First-principles data

compound & space group & theory & result \\
\hline
ScZrCo10 & Pmmm & DFT (r2SCAN) & average Sc Bader charge 1.60 e; average Zr Bader charge 1.67 e; average Co Bader charge -0.33 e \\
Cs5AsP4Se12 & P42/m & r²SCAN+SOC & valence-band spin splitting 0.00 meV; valence-band spin-splitting constant 0.00 eV Å; magnitude of the conduction-band spin splitting 0.00 meV; spin-splitting coefficient α for conduction electrons 0.00 eV Å \\
YSiF7 & P21 & DFT (r2SCAN) & average Y Bader charge 2.47 e; average Si Bader charge 3.43 e; average F Bader charge -0.84 e \\
C2H14B2N2 & P21/c & hybrid DFT (HSE06) & theoretical Eg 7.38 eV \\